{"compound": "bare TiN(100) surface versus an amorphous SiO2 surface with 4.1 OH per nm²", "system": "initial uptake of MoCl5 after the inhibitor dichlorodimethylsilane (100 Pa; a layer with a one-molecule gap in each cell wherever it stays), at 10 Pa precursor", "method": "transition-state theory on optB88-vdW//r2SCAN+rVV10 (no better than guessing on published processes)", "remark": "r2SCAN+rVV10 missed its lab check on sticking probabilities; first steps on ideal surfaces, not a film's selectivity; one patch of a glass that a learned potential made; the slab has a lower form; this approach missed its lab check on selectivity; uptake on SiO2 may be too low; uptake on TiN(100) may be too high", "log10(rate on TiN(100) / rate on SiO2) at 250 °C": 0.0, "log10(rate on TiN(100) / rate on SiO2) at 400 °C": 5.6}